GFN1-xTB (tight binding) predicts that the point defect P_N in w-BN (1 in 24) has a computed maximum gap around the Fermi energy of 7.996 eV and a computed HOMO-LUMO energy gap ΔE_HL of 7.996 eV. As measured, undoped BN (phase not stated) has a band gap of 6.0 eV.
GGA-PBE gives the barium strontium titanium oxide BaSrTi₂O₆ (Fm3̄m, No. 225) (remark: doubtful: the cell and its end members may not have kept one structure) a ΔH_mix relative to SrTiO₃ (Pm3̄m) and BaTiO₃ (Pm3̄m) of 7.495 meV per atom.